At the LDA level, Ni3Ti-type TiPt3 shows an electronic DOS in a window of about ±0.4 eV centered on the Fermi energy of 0.568 states/eV per atom.
At the vdW-DF2 level, a Cd-on-Zn substitution (next to 3 Pt and 5 Zn) in Ca3Pt4Zn7 (space group P-1, No. 2) (1/14 substitution) shows an electronic DOS in a window of about ±0.4 eV centered on the Fermi energy of 0.377 states/eV per atom.
At the PBEsol level, Sc4Bi4TeSe3 (space group I4mm, No. 107) shows an electronic DOS in a window of about ±0.4 eV centered on the Fermi energy of 0.312 states/eV per atom.
According to PBEsol, neutral Ti on the Hf site in ordered Hf0.5Ti0.5Al (space group P4/mmm, No. 123) (32-atom simulation cell) has an electronic DOS in a window of about ±0.4 eV centered on the Fermi energy of 0.821 states/eV per atom.
According to PBEsol, a neutral O interstitial in Ta2VW3 (space group P4/mmm) (24-atom cell) has an electronic DOS in a window of about ±0.4 eV centered on the Fermi energy of 0.602 states/eV per atom.
At the PBEsol level, an Au-on-Pt substitution in L12 PtNi3 (space group Pm-3m, No. 221) (1/8 substitution) shows an electronic DOS in a window of about ±0.4 eV centered on the Fermi energy of 1.502 states/eV per atom, an electron spin polarization in an energy window around EF of -50.52 %, a net μ_spin per cell of 17.72 Bohr magnetons and a maximum site-projected spin moment of 0.656 Bohr magnetons.
At the HSE06 level, a neutral Ag vacancy (8-fold site) in SrAg4 (space group I4/mmm, No. 139) (25-atom simulation cell) shows an electronic DOS in a window of about ±0.4 eV centered on the Fermi energy of 0.299 states/eV per atom.
At the LDA level, V3Mo3Si2 (space group R32, No. 155) shows an electronic DOS in a window of about ±0.4 eV centered on the Fermi energy of 0.528 states/eV per atom.
At the TM level, Sc3UCo6Ge2 (space group P3m1) shows an electronic DOS in a window of about ±0.4 eV centered on the Fermi energy of 1.059 states/eV per atom.
According to r²SCAN+SOC, neutral interstitial N in Ta4Nb4CN3 (space group P3m1, No. 156) (48-atom simulation cell) has an electronic DOS in a window of about ±0.4 eV centered on the Fermi energy of 0.414 states/eV per atom.
At the LDA level, Pd6Pt2Zn3Cd (space group I4mm, No. 107) shows an electronic DOS in a window of about ±0.4 eV centered on the Fermi energy of 0.703 states/eV per atom.
According to r²SCAN+rVV10, ScPdIn2 (space group C2/m) has an electronic DOS in a window of about ±0.4 eV centered on the Fermi energy of 0.543 states/eV per atom.